Computed values

| crystal | space group | system | theory | remark | result |
|---|---|---|---|---|---|
| LiAl2Pt3Pd6 | C2/m | - | DFT (r2SCAN) | - | ΔE_f -0.5 eV atom⁻¹ |
| CaPbTeS | P4/mmm | - | MACE-MPA-0 (machine-learned potential) | - | polycrystalline shear modulus in the Voigt-Reuss-Hill approximation 23.23 GPa; Young's modulus (Voigt–Reuss–Hill average) 59.39 GPa; elastic constant C11 73.77 GPa; elastic constant C12 37.78 GPa; elastic constant C13 20.73 GPa; elastic constant C33 96.35 GPa |
| hexagonal intermetallic Sc₃Pt₂Ag₃ | P-62m | - | SevenNet-l3i5 (machine-learned potential) | - | lowest optical phonon frequency at Γ (imaginary shown as negative) 55.44 cm-1 |
| orthorhombic KIO₂F₂ | Pca2₁ | (100) face, slab thickness = 8.3 Å | DFT (r2SCAN) | - | theoretical E_g (direct) 4.658 eV |
| hexagonal yttrium platinum aluminum germanide (Y₃PtAl₃Ge₂) | P-62m | Ge_Al× defect, simulation box of 27 atoms | r2SCAN+SOC | - | N(E) within ~0.4 eV of E_F 0.370 states/eV per atom |
| tetragonal intermetallic Zr₃In₂Al | P4/mmm | - | DFT (r2SCAN) | - | unit cell dimension a 3.113 angstrom; c 13.03 angstrom |
| YZrCu4Si4 | P4/mmm | Fe substituting for Cu, 12.5% Fe | hybrid DFT (HSE06) | - | N(E) within ~0.4 eV of E_F 0.205 states/eV per atom; spin polarization near E_F -11.22 %; highest spin magnetic moment among all atomic sites 2.307 μ_B |
| InAl4GaSe5S | Cm | - | HSE06+D3(BJ) | - | theoretical E_g 1.9 eV |
| monoclinic SnPt₃S₃Se₅ | Pm | - | r2SCAN+D3(BJ)-ATM+SOC | - | theoretical max. energy gap near E_F 0.447 eV; theoretical ε(lowest unoccupied) − ε(highest occupied) 0.447 eV |
| monoclinic cadmium mercury oxide (Cd₅HgO₆) | C2/m | Au_Cd defect (site 2 of 3), on 1 of 15 sublattice sites | DFT (r2SCAN) | - | N(E) within ~0.4 eV of E_F 0.082 states/eV per atom |
| HfTiSSe3 | Pm | sheet, 2 layers | DFT (r2SCAN) | - | IP 5.7 eV |
| IrCo2Cu2Al5 | C2/m | Ga substituting for Al (next to 3 Al, 3 Co, 3 Cu and 2 Ir), 1 in 15 | DFT-LDA | - | N(E) within ~0.4 eV of E_F 0.470 states/eV per atom |
| monoclinic In₃Al₂NP₄ | Cm | Se_P defect (next to 1 Al and 3 In), on 1 of 12 sublattice sites | DFT (r2SCAN) | - | unit cell dimension a 6.763 angstrom; b 19.62 angstrom; c 3.960 angstrom; ⟨d_NN⟩ (dopant site, 4-fold coordination) 2.647 angstrom; volume change per atom 1.560 % |
| rhombohedral In₄Al₄PAs₇ | R3m | V_In× defect (site 1 of 4), simulation box of 48 atoms | r2SCAN+D3(BJ) | doubtful | net μ_spin per cell 0.989 μ_B |
| NiPtO3 | R-3 | - | DFT (PBEsol) | not the ground state; without LO-TO splitting | maximum zone-center phonon frequency (no LO-TO splitting) 601 cm-1 |
| monoclinic intermetallic Co₂Ag₂Cu₃ | Cm | Au_Ag defect (next to 4 Ag, 5 Co and 3 Cu), on 1 of 10 sublattice sites | DFT (PBEsol) | - | energy of substitution -0.4 eV |
| orthorhombic intermetallic SrPdNiAl₅ | Imm2 | - | DFT (r2SCAN) | - | unit cell dimension a 4.051 angstrom; b 7.238 angstrom; c 9.904 angstrom; ρ 4.433 g cm⁻³; mean distance to the closest neighbouring atom 2.517 angstrom; shortest interatomic contact 2.266 angstrom |
| tetragonal scandium telluride (ScTe₄) | P4/mcc | - | DFT (r2SCAN) | - | unit cell dimension a 6.446 angstrom; c 7.793 angstrom; ρ 5.697 g cm⁻³; mean distance to the closest neighbouring atom 2.910 angstrom; shortest interatomic contact 2.879 angstrom |
| Fe2GeSi | P4/mmm | (110) surface, 3.9 Å film | PBEsol+SOC | - | surface energy per unit area 1.7 J/m2 |
| stannite Cu₂ZnSnSe₄ | - | Mn_Cu defect, on 1 of 8 sublattice sites | DFT (r2SCAN) | - | unit cell dimension a 5.740 angstrom; c 11.45 angstrom; ⟨d_NN⟩ (dopant site, 4-fold coordination) 2.522 angstrom; volume change per atom 1.989 % |
| trigonal ruthenium palladium oxide (RuPd₂O₆) | P-31m | - | r2SCAN+rVV10 | - | ΔE_f -0.6 eV atom⁻¹ |
| tetragonal gallium telluride (Ga₂Te₅) | I4/m | Ca_Te defect (3-fold site), on 1 of 20 sublattice sites | hybrid DFT (HSE06) | - | unit cell dimension a 8.264 angstrom; c 6.875 angstrom; ⟨d_NN⟩ (dopant site, 2-fold coordination) 3.165 angstrom; volume change per atom 2.841 % |
| tetragonal cesium silver oxide (CsAgO) | I4/mmm | V_Ag× defect, simulation box of 36 atoms | r2SCAN+D3(BJ) | - | net μ_spin per cell 1 μ_B; highest spin magnetic moment among all atomic sites 0.240 μ_B |
| RhSbS | P213 | (001) surface, 9.0 Å film | DFT-LDA | - | electron affinity χ 5.0 eV |
| rhombohedral yttrium scandium indium nitride (YSc₆InN₈) | R3m | V_Sc× defect (site 4 of 6), simulation box of 48 atoms | DFT (r2SCAN) | - | mean radial displacement of the defect's first coordination shell (positive outward) 0.160 angstrom; max. displacement of host atoms 0.168 angstrom |
| tetragonal intermetallic RuAl₃ | P4₂/mnm | - | DFT (r2SCAN) | - | volume 17 Å³ per atom |
| monoclinic TiGeO₄ | P2₁/c | - | rigid-ion Morse (force field) | - | volume 10 Å³ per atom |
| Ni3AuInBi | P3m1 | Cd substituting for In, 1 in 6 | r2SCAN+rVV10 | - | N(E) within ~0.4 eV of E_F 0.554 states/eV per atom |
| tetragonal AgIn₂PTe₂ | I-4m2 | - | DFT (PBEsol) | doubtful: it relaxed to a cell whose proportions differ from the given one's by over 8% | bulk elastic modulus 51 GPa |
| Hf6Zn7 | R-3m | - | vdW-DF3-opt2 | - | theoretical E_g 0.0 eV |
| tetragonal intermetallic MgZr₂Pt₂ | P4/mbm | Pt_Zr× defect, vs. pure elements, 30 atoms/cell | r2SCAN+SOC | doubtful: it includes the strain energy of another functional's geometry | defect formation enthalpy ΔH_f 1.5 eV |
| CaO2 | Immm | (001) surface, 11.4 Å film | HSEsol | - | theoretical E_g 3.8 eV |